Task: estimate the GGA-PBEsol result for antifluorite magnesium silicide ((110)-plane biaxial strain: +3%).
Answer: E_strain 14.57 meV per atom and avg. in-plane stress (+ = tension) 3.471 GPa

Q: What does GGA-PBEsol give for ordered Sn2.5Ge0.5Si2C (space group Cm, No. 8) ((001)-plane biaxial strain: -1%)?
A: The E_strain is 2.405 meV per atom and the avg. in-plane stress (+ = tension) is -1.822 GPa.

Q: What does BEEF-vdW give for NiAs-type magnesium telluride (space group P6_3/mmc, No. 194) (+4.5% [1-100]/[11-20] shear strain)?
A: The E_strain is 3.493 meV per atom and the τ_shear is 0.919 GPa.

Q: What does PET-OMat-S (machine-learned potential) give for the V-Ir-Zn compound VIr2Zn (space group P4/mmm, No. 123) ((001)-plane biaxial strain: +1%)?
A: The E_strain is 2.047 meV per atom and the avg. in-plane stress (+ = tension) is 2.137 GPa.

Task: estimate the r2SCAN meta-GGA result for NaLiCdO2 (space group P3m1) (+3% biaxial strain in the (11-20) plane, other dimensions held).
Answer: E_strain 10.41 meV per atom and avg. in-plane stress (+ = tension) 4.200 GPa

Q: What does GGA-PBEsol give for In2Al2PAs3 (space group P-4m2) (-1% biaxial strain in the (110) plane)?
A: The E_strain is 1.497 meV per atom and the avg. in-plane stress (+ = tension) is -0.968 GPa.

Q: What does GFN1-xTB (tight binding) give for Pb3SnSeTe3 (space group P4/mmm, No. 123) ((001)-plane biaxial strain: +3%)?
A: The E_strain is 45.60 meV per atom and the avg. in-plane stress (+ = tension) is 8.062 GPa.

Task: estimate the SCAN+rVV10 result for ordered BeTe0.75Se0.25 (space group Amm2, No. 38) ((010)-plane biaxial strain: +3%).
Answer: E_strain 12.13 meV per atom and avg. in-plane stress (+ = tension) 2.870 GPa